- H-terminated Ge(100)-(2×1) (one H per dimer atom), etch step (*Ge)GeI3 → *GeI + GeI2(g) (GeI2 leaving; once the site has reacted with 2 HI), periodic slab with a lateral area of 1.28 nm²: r²SCAN+rVV10 (remark: this method missed its lab check on barriers) Ea 0.59 eV, overall energy barrier (largest increase from any state to a subsequent one, including desorption) 1.01 eV
- 4H-SiC, scandium-chlorine pair (Sc(Si)–Cl(C)), 4H polytype, charge -1, spin 1/2, on the hexagonal site of C and the quasi-cubic site of Si, about C1 symmetry, nucleus: Si with 4 C at 1.88 to 1.89 Å and 1 Si at 2.63 Å, 2.63 Å from the atom with the most spin: DD-PBE0 on HSE06 geometries (remark: rough, as it's sensitive to the k-mesh; the isotropic part lacks core polarization) A_iso(²⁹Si) -43.6 MHz, anisotropic ²⁹Si hyperfine constant b (A∥ = a + 2b) -1.52 MHz
- near-surface H diffusion into the Si-terminated ZrSi2(021) slab, axes c < a < b, 1.6 H atoms/nm², from its most stable site up to 2.58 Å deep to that 2.58 to 5.16 Å deep, no tunneling: r²SCAN+rVV10 + harmonic transition-state theory on rescaled rev-vdW-DF2 geometries and vibrations (remark: not checked against measurements) log₁₀(k/s⁻¹) at 200 °C 7.5, log₁₀(k/s⁻¹) at 300 °C 8.5, log₁₀(k/s⁻¹) at 400 °C 9.2
- Si diffusion along the Σ11 [1-10] symmetric tilt boundary with a (113) boundary plane in fcc Ir: DFT-PBEsol (remark: the same calculation in r2SCAN missed its lab check) activation enthalpy of diffusion in the [1-10] direction, including any defect formation enthalpy 3.00 eV, activation enthalpy of diffusion in the [33-2] direction, including any defect formation enthalpy 3.53 eV, minimum activation energy over directions, referenced to bulk diffusion -0.60 eV, effective boundary activation energy with segregation, Qgb + E_seg, minus the bulk activation energy (lowest-Q direction) -1.14 eV
- reaction Ti(N(CH3)2)3(Cp)* → Ti(cyclo[CCHCHCHCH])(N(CH3)2)3* + H* on Si-terminated C54-TiSi2(111) precovered with 8.8 Cl per nm², simulation cell of 1.82 nm² in the surface plane: rev-vdW-DF2 (remark: this method missed its lab check on clean surfaces' barriers; the surface itself rearranges; counts from the reactant's rearranged layer; the top may be too high, as its layer is in a higher form than the reactant's; may include a further rebuilding of the surface; the clean surface was searched harder than the layer; it binds differently on the clean surface) ΔETS relative to the clean surface (gas-phase reference for both) 2.39 eV
- Si0.5Ge0.5(100)-(2×1), with one H on each dimer atom, etch step (*Si)2(*SiH)GeH → the surface without it + GeH2(g) (GeH2 leaving, with its neighbour's H), at the Ge that starts bonded to H at 1.54, Si at 2.40, Si at 2.41 and Si at 2.44 Å, whose 2.41 Å bond breaks, whose 2.40 Å bond breaks, whose 2.44 Å bond breaks, 1.22 nm² cell: r²SCAN+rVV10 (remark: one random arrangement of the alloy; the saddle covers only part of the step) change Δp in the outward component of the cell's electric dipole moment from the starting surface to the activated complex -0.05 e Å, transition-state Hirshfeld charge of the reacting germanium atom 0.12 e, transition-state Hirshfeld charge of the reacting hydrogen atom -0.06 e
- Al(CH3)2Cl + SiF4 → Al(CH3)ClF + SiF3CH3 (gas-phase ligand exchange): ωB97M-V//ωB97X-D3(BJ) (remark: not checked against measurements) enthalpy barrier at 298 K with respect to the free reactants on the singlet potential energy surface 35.8 kJ mol⁻¹
- interstitially incorporated Pd in amorphous HfO2, energetically preferred site of each cell, arithmetic mean over cells: PBEsol on r²SCAN geometries (remark: not checked against measurements; a learned potential made the glass; an electronic state is unsure) acceptor ionization energy (0/−1) 3.44 eV
- β-Si3N4(0001) with 6.0 NH2 and 6.0 NH per nm², gain peak (mostly the bend of NH bonded to two Si; the lower in wavenumber of 2 such) in the infrared difference spectrum (after less before, reacting groups only, field normal to the surface, 20 cm-1 line width) of the step N-H* + Si(nPr)Cl3 → N-Si(nPr)Cl2* + HCl, 1.5 nm² cell: r²SCAN+rVV10 (remark: not checked against measurements; the product may have lower forms) IR intensity gained per cell (single-line equivalent at equal height) 8.9 km/mol
- Pca2₁ Hf0.5Zr0.5O2 with Al on 6.25% and Ta on 6.25% of the cation sites, (001) film, 0% biaxial strain, Hf14Zr14Al2Ta2O64 SQS cell, homogeneous polarization switching with polar and spacer layers interchanged: r²SCAN+rVV10 V‡ per cation site 33.38 Å3, theoretical band gap Eg (at the transition state) 4.26 eV
- cubic In2O3 (space group Ia-3) in which Br replaces 2.08% of the O atoms (9.5×10²⁰ cm⁻³), periodic charge-neutral doping, pristine r2SCAN lattice constants, SOC not included: HSE06 on r²SCAN geometries (remark: not checked against measurements) number of conduction electrons per impurity atom 1, theoretical undoped host band gap 2.587 eV
- dissociation of adsorbed CuI into Cu and I on the Al-terminated (001) surface of θ-CuAl2 at a CH3 precoverage of 6.8 nm⁻², simulation cell of 1.46 nm² in the surface plane: r²SCAN+rVV10//rev-vdW-DF2 (remark: the same calculation in rev-vdW-DF2 missed its lab check on clean surfaces' barriers; the surface itself rearranges; the layer rearranges into a higher form than its reference, and a lower one may exist; an adsorbed atom has sunk below the surface; no saddle, as the path falls straight to the products; the top lies below the separated reactants or products) ΔE from the separately adsorbed products to the top of the proposed path 0.52 eV